Simulation summary

Task: estimate the GGA-PBEsol result for orthorhombic LaNiSn2 (Cmcm) ((001) biaxial strain, ε = +0.8%).
Answer: N(E) within ~0.2 eV of EF 0.477 states/eV per atom, strain energy 1.249 meV atom⁻¹ and ⟨σ∥⟩ (tension positive) 1.126 GPa

Q: What does HISS give for Mg4LaIn3 (P4/mmm)?
A: The N(E) within ~0.2 eV of EF is 0.329 states/eV per atom, the Hill shear modulus is 27.82 GPa, the Hill-averaged Young's modulus is 69.61 GPa, the elastic stiffness c11 is 81.39 GPa, the elastic stiffness c12 is 27.51 GPa and the elastic stiffness c13 is 30.58 GPa.

Task: estimate the r2SCAN meta-GGA result for orthorhombic Mn2Ni4PtPd (Pmmm) (biaxially strained by +2.25% in the (001) plane, cell otherwise fixed).
Answer: N(E) within ~0.2 eV of EF 0.568 states/eV per atom, electron spin polarization in an energy window around EF -38.58 %, highest spin moment of any atom 3.932 μ_B, strain energy 14.98 meV atom⁻¹ and ⟨σ∥⟩ (tension positive) 7.932 GPa

Task: estimate the r2SCAN meta-GGA result for hexagonal CoMoAs2 (P63/mmc).
Answer: N(E) within ~0.2 eV of EF 0.493 states/eV per atom, Hill shear modulus 104.1 GPa, Hill-averaged Young's modulus 263.0 GPa, elastic stiffness c11 282.1 GPa, elastic stiffness c12 118.4 GPa and elastic stiffness c13 133.2 GPa